When orthorhombic Cu8AgAl4 (Pmm2) is calculated with r2SCAN meta-GGA, the copper 3d density of states at the Fermi energy per eV per copper atom is 0.075, the silver 4d density of states at the Fermi energy per eV per silver atom is 0.045 and the aluminum 3p density of states at the Fermi energy per eV per aluminum atom is 0.31.

We ran r2SCAN meta-GGA on tetragonal La2AuAl7 (P-4m2) and found that its lanthanum 5d density of states at the Fermi energy per eV per lanthanum atom is 0.34, its lanthanum 4f density of states at the Fermi energy per eV per lanthanum atom is 0.098, its gold 5d density of states at the Fermi energy per eV per gold atom is 0.044 and its aluminum 3p density of states at the Fermi energy per eV per aluminum atom is 0.16.

We ran r2SCAN+rVV10 on tetragonal SrLa2Bi9 (P4/mmm) and found that its strontium 4d density of states at the Fermi energy per eV per strontium atom is 0.23, its lanthanum 5d density of states at the Fermi energy per eV per lanthanum atom is 0.45, its lanthanum 4f density of states at the Fermi energy per eV per lanthanum atom is 0.20, its bismuth 6s density of states at the Fermi energy per eV per bismuth atom is 0.035 and its bismuth 6p density of states at the Fermi energy per eV per bismuth atom is 0.50.

When Ti3NbS6 (R-3) is calculated with r2SCAN meta-GGA, the titanium 3d density of states at the Fermi energy per eV per titanium atom is 1.00, the niobium 4d density of states at the Fermi energy per eV per niobium atom is 1.17 and the sulfur 3p density of states at the Fermi energy per eV per sulfur atom is 0.089.

When tetragonal Ag2Zn2Ga (P4/mbm) is calculated with r2SCAN meta-GGA, the silver 4d density of states at the Fermi energy per eV per silver atom is 0.033, the zinc 3d density of states at the Fermi energy per eV per zinc atom is 0.005, the gallium 4s density of states at the Fermi energy per eV per gallium atom is 0.080 and the gallium 4p density of states at the Fermi energy per eV per gallium atom is 0.36.

When Ba4SnSbO (Cmcm) is calculated with r2SCAN+rVV10, the barium 5d density of states at the Fermi energy per eV per barium atom is 0.21, the tin 5s density of states at the Fermi energy per eV per tin atom is 0.014, the tin 5p density of states at the Fermi energy per eV per tin atom is 1.80, the antimony 5s density of states at the Fermi energy per eV per antimony atom is 0.002, the antimony 5p density of states at the Fermi energy per eV per antimony atom is 0.17 and the oxygen 2p density of states at the Fermi energy per eV per oxygen atom is 0.014.

When Ca2Ir2ZnGe3 (Cm) is calculated with r2SCAN meta-GGA, the calcium 3d density of states at the Fermi energy per eV per calcium atom is 0.31, the iridium 5d density of states at the Fermi energy per eV per iridium atom is 0.47, the zinc 3d density of states at the Fermi energy per eV per zinc atom is 0.013, the germanium 4s density of states at the Fermi energy per eV per germanium atom is 0.041 and the germanium 4p density of states at the Fermi energy per eV per germanium atom is 0.37.

When monoclinic La4ZnIn (C2/m) is calculated with r2SCAN meta-GGA, the lanthanum 5d density of states at the Fermi energy per eV per lanthanum atom is 0.73, the lanthanum 4f density of states at the Fermi energy per eV per lanthanum atom is 0.11, the zinc 3d density of states at the Fermi energy per eV per zinc atom is 0.009, the indium 5s density of states at the Fermi energy per eV per indium atom is 0.034 and the indium 5p density of states at the Fermi energy per eV per indium atom is 0.51.